DFT results

r2SCAN on PBEsol geometries gives the basal ⟨a⟩ edge dislocation in Ru (P63/mmc) (Burgers vector 1/3⟨11-20⟩, line along ⟨1-100⟩, glide plane (0001), dipole array with cores 23 Å apart) (remark: not checked against measurements) a dislocation line energy (core + elastic) of 2.096 eV/Å.
r2SCAN+rVV10 predicts that tetrakis(dimethylamido)hafnium adsorbed on a full inhibitor layer of methoxytrimethylsilane (bound by SiMe3(OMe) + H* → SiC3H9* + CH4O; 2.5 per nm²), less one molecule per cell, on amorphous HfO₂ surface with an OH density of 6.7 nm⁻² (A = 1.19 nm² per cell) (remark: one patch of a glass that a learned potential made) has a nearest-neighbor distance from the molecule's C to surface H of 2.30 angstrom, an elevation of the precursor's Hf above the highest non-hydrogen atom of the undisturbed layer of 0.3 angstrom and a net Bader charge on the adsorbed molecule of 0.01 e.
detailed balance with unit sticking on optB88-vdW//rev-vdW-DF2 gives Rh(EtCp)(chd) adsorbed on Rh(211) (chd: 1,3-cyclohexadiene) (remark: the same calculation in rev-vdW-DF2 missed its lab check on binding energies) a log10 of the desorption rate constant in s⁻¹ at 200 °C of -20.1, a log10 of the desorption rate constant in s⁻¹ at 300 °C of -13.3 and a log10 of the desorption rate constant in s⁻¹ at 400 °C of -8.6.
transition-state theory on rev-vdW-DF2//r2SCAN+rVV10 predicts that the reaction O-H* + AlMe2(OiPr) → O-AlMe(OiPr)* + CH4 (AlMe2(OiPr) = isopropoxodimethylaluminium) on OH-covered Cu₂O(100) (5.6 bridging OH per nm²), a model for native Cu oxide (1.43 nm² periodic slab, gas held at 10 Pa) (remark: this method missed its lab check on sticking probabilities; includes a rearrangement of the surface; with estimated vibrations) has a log10 of the rate constant from the adsorbed state in s⁻¹ at 250 °C of 8.2.